- (2×1) reconstruction of clean Si(001), band of the antisymmetric stretch of H bonded to two Si (one mode per cell) at the reacting site after the step Si2H6(g) → Si2H5* + H* (at the two atoms of one dimer (bare Si and bare Ge)), simulation cell of 2.4 nm²: r2SCAN+rVV10 (remark: the product may have lower forms) harmonic wavenumber 1788 cm-1, harmonic wavenumber with D in place of H 1279 cm-1